crystal	space group	case	theory	result
hexagonal ScCo6SiP3	P-6m2, hexagonal	-	r2SCAN meta-GGA	mean atomic volume 11.4 Å^3/atom
orthorhombic TmScTeS2	Pmmn, orthorhombic	-	r2SCAN meta-GGA	mean atomic volume 27.0 Å^3/atom
rhombohedral SrIrO3	R-3c, rhombohedral	-	r2SCAN meta-GGA	E(lowest non-FM order) − E(FM) 27 meV per magnetic atom
tetragonal MgNiO2	P4/mmm, tetragonal	-	GGA-PBE	max. atomic moment 1.35 μB; volume magnetization μ_0M 0.00 T; E(lowest non-FM order) − E(FM) -306 meV per magnetic atom
Ca4Be5B2N8	Cmm2	no spin	GGA-PBE	E_f -1.06 eV per atom
hexagonal NaHgAs	P6_3/mmc, hexagonal	-	GGA-PBE	net magnetic moment μ 0.00 Bohr magnetons per atom
rhombohedral Mg3Ni4O8	R-3m, rhombohedral	-	r²SCAN+U	mean atomic volume 9.6 Å^3/atom
orthorhombic Rb2CeF6	Cmcm, orthorhombic	-	r²SCAN+U	E_f -3.64 eV per atom